{"formula": "tetragonal KLaFeTaO6", "sg": "P4mm", "case": "same cell size and shape as KLaAlTaO6", "xc": "PBEsol", "electronic density of states near the Fermi level (within about 0.2 eV) [states/eV per atom]": 0.341, "spin polarization P close to the Fermi level [%]": -53.20, "maximum site-projected spin moment [μB]": 2.244}
{"formula": "trigonal HfTi2CN2", "sg": "P3m1", "case": "same cell size and shape as HfZr2CN2", "xc": "PBEsol", "electronic density of states near the Fermi level (within about 0.2 eV) [states/eV per atom]": 0.427}
{"formula": "Hf2NbO6", "sg": "P-3m1", "case": "-0.75% uniaxial strain along [1-100]", "xc": "PBEsol", "electronic density of states near the Fermi level (within about 0.2 eV) [states/eV per atom]": 0.670, "strain energy per atom [meV atom⁻¹]": 0.269, "axial stress under uniaxial loading (tensile positive) [GPa]": -1.341}
{"formula": "rhombohedral Ti2NbN2", "sg": "R3m", "xc": "LDA", "electronic density of states near the Fermi level (within about 0.2 eV) [states/eV per atom]": 0.419}
{"formula": "hexagonal LiAlPBr", "sg": "P63mc", "xc": "PBE", "electronic density of states near the Fermi level (within about 0.2 eV) [states/eV per atom]": 0.281}
{"formula": "rhombohedral CoPtCu4", "sg": "R-3m", "xc": "r2SCAN", "electronic density of states near the Fermi level (within about 0.2 eV) [states/eV per atom]": 0.427, "spin polarization P close to the Fermi level [%]": -12.23, "maximum site-projected spin moment [μB]": 1.934}
{"formula": "L12 Pt3Ga", "sg": "Pm-3m", "xc": "PBE", "electronic density of states near the Fermi level (within about 0.2 eV) [states/eV per atom]": 0.685}
{"formula": "monoclinic Ge2SiC", "sg": "Cm", "xc": "vdW-DF-cx", "electronic density of states near the Fermi level (within about 0.2 eV) [states/eV per atom]": 0.050}
{"formula": "cubic LaIn3", "sg": "Pm-3m", "xc": "RPBE", "electronic density of states near the Fermi level (within about 0.2 eV) [states/eV per atom]": 0.528}
{"formula": "trigonal InPN2", "sg": "P3m1", "case": "same cell size and shape as InBN2", "xc": "r2SCAN", "electronic density of states near the Fermi level (within about 0.2 eV) [states/eV per atom]": 0.376, "mean Fermi velocity ⟨vF⟩ [10⁵ m/s]": 3.412}
{"formula": "hexagonal LuOs3B2", "sg": "P6/mmm", "xc": "PW91", "electronic density of states near the Fermi level (within about 0.2 eV) [states/eV per atom]": 0.496}
{"formula": "rhombohedral ordered W0.5Mo0.5", "sg": "R-3m", "xc": "PBE", "electronic density of states near the Fermi level (within about 0.2 eV) [states/eV per atom]": 0.780}
{"formula": "Rh2Cu3Al3", "sg": "P-6m2", "xc": "PBEsol", "electronic density of states near the Fermi level (within about 0.2 eV) [states/eV per atom]": 0.438}
{"formula": "orthorhombic In2PbP2", "sg": "Cmcm", "case": "[100] axis strained uniaxially by +0.8%", "xc": "PBE", "remark": "doubtful: the k-mesh, or the interpolation on it, may be too coarse", "electronic density of states near the Fermi level (within about 0.2 eV) [states/eV per atom]": 0.304}
{"formula": "rhombohedral CSi7", "sg": "R3", "case": "-1.5% uniaxial deformation along [11-20], cell otherwise fixed", "xc": "GFN1-xTB (tight binding)", "electronic density of states near the Fermi level (within about 0.2 eV) [states/eV per atom]": 0.154, "strain energy per atom [meV atom⁻¹]": 2.014, "axial stress under uniaxial loading (tensile positive) [GPa]": -2.408}
{"formula": "hexagonal palladium sulfide (PdS)", "sg": "P63/mmc", "xc": "PBE", "electronic density of states near the Fermi level (within about 0.2 eV) [states/eV per atom]": 0.517, "mean Fermi velocity ⟨vF⟩ [10⁵ m/s]": 3.657, "total-energy difference E − E_P42/m [meV atom⁻¹]": 196.2}